Simulation summary

tetragonal Ag$_{2}$MgCa (P4/mmm)
functional: r2SCAN
abs(C$_{Q}$) for Mg: 1.75 MHz
max. NQR freq. (Mg): 0.524 MHz
V$_{zz}$ at the Ag nucleus: -0.45 ×10²¹ V/m²
quadrupole asymmetry parameter for silver: 0.00

monoclinic AlAuCu (C2/m)
functional: r2SCAN
abs(C$_{Q}$) for Al: 6.39 MHz
max. NQR freq. (Al): 1.86 MHz

tetragonal HfSrK$_{2}$H$_{8}$ (I$\bar{4}$)
functional: r2SCAN
abs(C$_{Q}$) for Hf: 1711 MHz
max. NQR freq. (Hf): 367 MHz

hexagonal Sr$_{3}$Na$_{3}$Sb$_{2}$As (P$\bar{6}$2m)
functional: r²SCAN+rVV10
abs(C$_{Q}$) for Sr: 30.5 MHz
max. NQR freq. (Sr): 5.07 MHz
V$_{zz}$ at the Sb nucleus: -2.57 ×10²¹ V/m²
quadrupole asymmetry parameter for antimony: 0.00
abs(C$_{Q}$) for Sb: 33.7 MHz
max. NQR freq. (Sb): 10.1 MHz

Y3CuN (Cmcm)
functional: r2SCAN
abs(C$_{Q}$) for N: 0.420 MHz
max. NQR freq. (N): 0.366 MHz

Bi2MgMnS4Br2 (C2/m)
functional: r2SCAN
abs(C$_{Q}$) for Mg: 1.98 MHz
max. NQR freq. (Mg): 0.537 MHz
V$_{zz}$ at the Mn nucleus: -3.51 ×10²¹ V/m²
quadrupole asymmetry parameter for manganese: 0.29
abs(C$_{Q}$) for Mn: 28.0 MHz
max. NQR freq. (Mn): 8.27 MHz

Ir2ZrGa (I4/mmm)
functional: r2SCAN
abs(C$_{Q}$) for Ga: 5.34 MHz
max. NQR freq. (Ga): 2.67 MHz

orthorhombic C$_{4}$H$_{6}$ClNO$_{6}$S$_{2}$ (P2$_{1}$2$_{1}$2$_{1}$)
functional: r²SCAN+rVV10
abs(C$_{Q}$) for Cl: 61.8 MHz
max. NQR freq. (Cl): 31.5 MHz

tetragonal Sc$_{5}$Ge$_{2}$As (I4/mcm)
functional: r2SCAN
abs(C$_{Q}$) for As: 14.1 MHz
max. NQR freq. (As): 7.07 MHz

monoclinic AgNaRbAs (P2$_{1}$/m)
functional: r²SCAN+rVV10
abs(C$_{Q}$) for Na: 1.81 MHz
max. NQR freq. (Na): 0.907 MHz
V$_{zz}$ at the Ag nucleus: -20.7 ×10²¹ V/m²
quadrupole asymmetry parameter for silver: 0.36
V$_{zz}$ at the As nucleus: -6.13 ×10²¹ V/m²
quadrupole asymmetry parameter for arsenic: 0.84

monoclinic PbSHBr (C2/m)
functional: r²SCAN+rVV10
abs(C$_{Q}$) for Br: 82.1 MHz
max. NQR freq. (Br): 41.0 MHz

tetragonal ZnZrHf$_{2}$ (P4mm)
functional: r2SCAN
abs(C$_{Q}$) for Zn: 5.41 MHz
max. NQR freq. (Zn): 1.62 MHz

hexagonal Al$_{3}$ZnSc$_{3}$Si$_{2}$ (P$\bar{6}$2m)
functional: r2SCAN
abs(C$_{Q}$) for Zn: 5.87 MHz
max. NQR freq. (Zn): 1.76 MHz
V$_{zz}$ at the Al nucleus: 0.31 ×10²¹ V/m²
quadrupole asymmetry parameter for aluminum: 0.53
abs(C$_{Q}$) for Al: 1.10 MHz
max. NQR freq. (Al): 0.314 MHz

tetragonal GaNi$_{9}$As$_{2}$ (P4/mmm)
functional: r2SCAN
abs(C$_{Q}$) for As: 5.06 MHz
max. NQR freq. (As): 2.53 MHz

tetragonal Ni$_{6}$CrMg (P4/mmm)
functional: r2SCAN
abs(C$_{Q}$) for Cr: 1.22 MHz
max. NQR freq. (Cr): 0.608 MHz

monoclinic Ga$_{2}$SO$_{9}$TeH$_{2}$ (P2$_{1}$/m)
functional: r²SCAN+rVV10
abs(C$_{Q}$) for H: 0.280 MHz
max. NQR freq. (H): 0.212 MHz
V$_{zz}$ at the Te nucleus: -47.1 ×10²¹ V/m²
quadrupole asymmetry parameter for tellurium: 0.05
V$_{zz}$ at the S nucleus: 3.17 ×10²¹ V/m²
quadrupole asymmetry parameter for sulfur: 0.67